{"compound": "W4Nb(11-20) slab", "space_group": "R-3m, #166", "method": "DFT-r2SCAN", "remark": "on (11−20), next to Nb and W", "Ea(CO2* dissociation, r2SCAN) [eV]": 0.13, "energy of dissociatively adsorbed CO2 with adjacent fragments, using the r²SCAN functional [eV]": -3.26}
{"compound": "SnIn2Y(111) slab", "space_group": "P4/mmm, #123", "method": "DFT-r2SCAN", "remark": "on (111), C next to In, O to In and Y", "Ea(CO2* dissociation, r2SCAN) [eV]": 0.79, "activation barrier Ea for dissociative adsorption of CO2(g) calculated with the r2SCAN functional [eV]": 0.467, "ETS for CO2 dissociation in r2SCAN [eV]": 0.47}
{"compound": "Cu2PbTeSe2(101) slab", "space_group": "Imm2, #44", "method": "DFT-r2SCAN", "remark": "on the PbCu2 side of (101), C next to Cu, O to Pb and Te", "Ea(CO2* dissociation, r2SCAN) [eV]": 2.60, "activation barrier Ea for dissociative adsorption of CO2(g) calculated with the r2SCAN functional [eV]": 2.458, "energy of dissociatively adsorbed CO2 with adjacent fragments, using the r²SCAN functional [eV]": 1.64, "ETS for CO2 dissociation in r2SCAN [eV]": 2.46}
{"compound": "RhSi", "space_group": "Pnma", "system": "(011) surface", "method": "DFT-r2SCAN", "remark": "on (011), C next to Rh, O to Si", "Ea(CO2* dissociation, r2SCAN) [eV]": 0.73}